compound	method	remark	energy of the transition state relative to the gas-phase reactant [eV]
N(CH3)2 detachment step on Al–Co-terminated CoAl(110) (AlCp(N(CH3)2)2* → AlCp(N(CH3)2)* + N(CH3)2*)	r²SCAN+rVV10//rev-vdW-DF2	the same calculation in rev-vdW-DF2 missed its lab check; the slab's lower magnetic state isn't used	-3.25